First-principles data

triclinic MnBe2RbCl8 (space group P-1)
functional: r2SCAN+U+rVV10 shifted to the HSE06 gap
principal index of refraction at λ = 589 nm with vibration direction 26° from c: 1.53
refractive index for 589 nm light polarised at an angle of 17° to the a-axis: 1.60
589 nm refractive index along an indicatrix axis inclined at 19° to b: 1.75

C13H24N2O (space group P2/c)
functional: r2SCAN+rVV10 shifted to the HSE06 gap
principal index of refraction at λ = 589 nm with vibration direction 36° from c: 1.58
index of refraction along b at a wavelength of 589 nm: 1.66
refractive index for 589 nm light polarised at an angle of 29° to the a-axis: 1.66

CaGa4S7 (space group Pmn21)
functional: r2SCAN shifted to the HSE06 gap
refractive index na at 589 nm: 2.37
index of refraction along b at a wavelength of 589 nm: 2.30
refractive index nc at 589 nm: 2.30

monoclinic H2SeBr6 (space group C2/c)
functional: r2SCAN+rVV10 shifted to the HSE06 gap
refractive index for 589 nm light polarised at an angle of 7° to the a-axis: 2.38
index of refraction along b at a wavelength of 589 nm: 2.42
589 nm index of refraction with vibration direction nearly normal to (001): 2.68

triclinic Co2MgBaF8 (space group P-1)
functional: r2SCAN+U shifted to the HSE06 gap
589 nm refractive index along an indicatrix axis inclined at 41° to b: 1.48
refractive index for 589 nm light polarised at an angle of 34° to the a-axis: 1.50
principal index of refraction at λ = 589 nm with vibration direction 30° from c: 1.52

monoclinic ReCs2I4Br2 (space group C2/m)
functional: r2SCAN+rVV10 shifted to the HSE06 gap
refractive index for 589 nm light polarised at an angle of 27° to the a-axis: 2.24
principal index of refraction at λ = 589 nm with vibration direction 42° from c: 2.40
index of refraction along b at a wavelength of 589 nm: 2.53

monoclinic C5H3N3O2 (space group P21/c)
functional: r2SCAN+rVV10 shifted to the HSE06 gap
refractive index for 589 nm light polarised at an angle of 63° to the a-axis: 1.48
index of refraction along b at a wavelength of 589 nm: 1.98
principal index of refraction at λ = 589 nm with vibration direction 21° from c: 2.08

triclinic FeTi3Sn2P6O24 (space group P1)
functional: r2SCAN+U shifted to the HSE06 gap
refractive index for 589 nm light polarised at an angle of 21° to the a-axis: 1.94
589 nm refractive index along an indicatrix axis inclined at 23° to b: 1.95
principal index of refraction at λ = 589 nm with vibration direction 55° from c: 1.96

trigonal Ce2H2IBr3 (space group P3m1)
functional: r2SCAN+rVV10 shifted to the HSE06 gap
refractive index for 589 nm light polarised normal to the c axis: 1.96
refractive index nc at 589 nm: 1.91

orthorhombic calcium thiosilicate (Ca2SiS4) (space group Fddd)
functional: r2SCAN shifted to the HSE06 gap
refractive index na at 589 nm: 2.16
index of refraction along b at a wavelength of 589 nm: 2.17
refractive index nc at 589 nm: 2.15

trigonal Cr2K2HAsO10 (space group P32)
functional: r2SCAN shifted to the HSE06 gap
refractive index for 589 nm light polarised normal to the c axis: 1.83
refractive index nc at 589 nm: 1.88

monoclinic EuBr3·6H2O (space group P2/c)
functional: r2SCAN+rVV10 shifted to the HSE06 gap
principal index of refraction at λ = 589 nm with vibration direction 24° from c: 1.77
refractive index for 589 nm light polarised at an angle of 62° to the a-axis: 1.94
index of refraction along b at a wavelength of 589 nm: 2.04

monoclinic KRb3Sb2O5 (space group Cm)
functional: r2SCAN shifted to the HSE06 gap
refractive index for 589 nm light polarised at an angle of 19° to the a-axis: 1.76
index of refraction along b at a wavelength of 589 nm: 1.84
principal index of refraction at λ = 589 nm with vibration direction 26° from c: 1.84

C10H16Ag2I4N4 (space group P-1)
functional: r2SCAN+rVV10 shifted to the HSE06 gap
refractive index for 589 nm light polarised at an angle of 35° to the a-axis: 1.85
589 nm refractive index along an indicatrix axis inclined at 54° to b: 1.95
refractive index nc at 589 nm: 1.99

CoAu2F8 (space group P21/c)
functional: r2SCAN+U shifted to the HSE06 gap
index of refraction along b at a wavelength of 589 nm: 1.63
refractive index for 589 nm light polarised at an angle of 43° to the a-axis: 1.92
principal index of refraction at λ = 589 nm with vibration direction 23° from c: 1.97

monoclinic C18H16N2S3 (space group C2/c)
functional: r2SCAN+rVV10 shifted to the HSE06 gap
index of refraction along b at a wavelength of 589 nm: 1.87
principal index of refraction at λ = 589 nm with vibration direction 47° from c: 1.88
refractive index for 589 nm light polarised at an angle of 26° to the a-axis: 2.05